Calculated properties

| compound | case | functional | remark | energy barrier to migration along [-111] [eV] | Ea for in-plane migration perpendicular to [-111] [eV] | minimum migration barrier over directions, relative to the bulk value [eV] | migration barrier in the easiest direction minus the bulk's, plus the segregation energy [eV] |
|---|---|---|---|---|---|---|---|
| diffusion of the Si self-interstitial along the coincidence interface of tetragonal MoSi2(110) with TiN(001) | matched at 6:12 surface cells, rotated by 1.7°, TiN strained by 2.7% and -3.8% | RPBE | the same calculation in r2SCAN missed its lab check; an idealized interface | 1.01 | 1.01 | 0.63 | -2.87 |